First-principles data

Formula; Symmetry; Case; Method; Result
MgCaO2; R-3m; -; rSCAN; mh* (harmonic average over directions) 0.951 m0
zinc-blende AlP; -; +0.5% biaxial strain in the (001) plane; PBEsol; "mh* (harmonic average over directions) 0.343 m0; E_strain 0.364 meV/atom; ⟨σ∥⟩ (tension positive) 0.617 GPa"